DFT results

* C24H28N2O4 (space group C2/c): optB88-vdW electron effective mass 1.87 m_e
* tungsten disulfide (space group P-6m2), pressure: 3 GPa: r2SCAN+D3(BJ) electron effective mass 0.57 m_e
* Pb2Cd2SSe3 (space group Cm), pressure: 3 GPa: PBEsol (remark: doubtful: the gap is so narrow that the bands may be inverted) electron effective mass 0.20 m_e
* AuPF6 (space group F-43m): PBEsol electron effective mass 0.56 m_e
* Ag4Cd2SnGeS8 (space group Pm), at 3 GPa: PBEsol electron effective mass 0.10 m_e
* In2SeS (space group Cm): SCAN electron effective mass 0.28 m_e
* palmierite-type Ba3Nb2O8 (space group R-3m), +1% biaxial strain in the (0001) plane: revTPSS electron effective mass 0.43 m_e
* Pb2Zn2SSe3 (space group Cm): SCAN+rVV10 (remark: doubtful) electron effective mass 0.27 m_e
* Mg3Y2LuN3O3 (space group C2/m), fixed Mg3LuSc2N3O3 cell: r2SCAN+D3(BJ) electron effective mass 0.21 m_e
* C14H8S2 (space group P21/c), pressure: 4 GPa: r2SCAN+D4 electron effective mass 1.47 m_e
* MgIn2HfO6 (space group R-3), uniaxially strained by -1.5% along [1-100], zero transverse strain: optB88-vdW electron effective mass 0.34 m_e
* C7H8N4Te (space group P21): rVV10 (remark: doubtful) electron effective mass 4.48 m_e
* C12H12S4 (space group P21/c), pressure: 1 GPa: HSE06+D3(BJ) (remark: doubtful) electron effective mass 5.30 m_e
* C3H9ClSi (space group P21/m): rVV10 electron effective mass 0.53 m_e
* Cs2H2SSe (space group P-1), P-1 order with 100% unlike pairs: r²SCAN electron effective mass 0.40 m_e
* AuAlGeSe4 (space group I-4): HSE06 electron effective mass 0.17 m_e